DFT results

DFT (r2SCAN) run on TcSi [P213] finished: enthalpy of formation = -0.52 eV per atom
DFT (r2SCAN) run on IrCu47Sn16 intermetallic [Cm] finished: enthalpy of formation = 0.03 eV per atom
DFT (r2SCAN) run on TiIr7 intermetallic [Fm-3m] finished: enthalpy of formation = -0.41 eV per atom
DFT (r2SCAN) run on Cu8N [Fm-3m] finished: enthalpy of formation = 0.20 eV per atom
r2SCAN0 run on Sr16GeSi7O32 [P1] finished: enthalpy of formation = -3.26 eV per atom
r2SCAN+rVV10 run on Sr2Ga7Ge (strontium gallium germanide) [P4mm] finished: enthalpy of formation = -0.46 eV per atom
DFT (r2SCAN) run on Ni13Ir3 intermetallic [Amm2] finished: enthalpy of formation = 0.02 eV per atom
DFT (r2SCAN) run on IrZn4 intermetallic [I4/m] finished: enthalpy of formation = -0.21 eV per atom
hybrid DFT (HSE06) run on CaBi2O4 [C2/c] finished: enthalpy of formation = -1.70 eV per atom
r2SCAN+rVV10 run on Y2GaTe [Cmcm] finished: enthalpy of formation = -1.21 eV per atom
r2SCAN+rVV10 run on LaCu2Sb2 (lanthanum copper antimonide) [Cmcm] finished: enthalpy of formation = -0.62 eV per atom
DFT (r2SCAN) run on Sc3O4Br [Cmcm] finished: enthalpy of formation = -3.53 eV per atom